An O atom (neighbours Zn at 1.88 Å (which has 3 O), Ga at 1.94 Å (4 O), Zn at 2.13 Å (5 O), Zn at 2.15 Å (4 O); 2.12 Å from the defect) at an O vacancy (charge +2; the missing O was bonded to 4 Zn; nearest metals Zn at 1.9 Å, Zn at 2.0 Å, Zn at 2.3 Å, Zn at 2.4 Å and Ga at 2.9 Å) in amorphous Ga-Zn oxide (Ga:Zn = 1:5) was studied in HSE06 on r2SCAN geometries (remark: such values missed their lab check; a learned potential made the glass), where its C_Q(¹⁷O) equals -2.05 MHz and its EFG asymmetry parameter η equals 0.58.